First-principles data

## tetragonal Hf₂Nb₂Zn (I4/mmm)
r2SCAN results
median phonon energy weighted by contribution to the resistivity at 77 K: 12 meV

## triclinic Rh(O₂)F₄ (P1̄)
r2SCAN+rVV10 results
remark: without LO-TO splitting
highest Γ-point phonon frequency: 1593 cm⁻¹

## orthorhombic Co₇O₂(AsO₆)(AsO₄) (Imma), at 300 K
r2SCAN+U results
50% thermal conductivity accumulation frequency at 100 nm grain size: 80 cm⁻¹
90% thermal conductivity accumulation frequency at 100 nm grain size: 164 cm⁻¹

## Ca4Sn3GeN8 (R-3m), at 300 K
r2SCAN results
percentage ratio of third-order to harmonic forces under classical thermal sampling: 12
4ph percentage of the scattering rate of heat-carrying modes: 16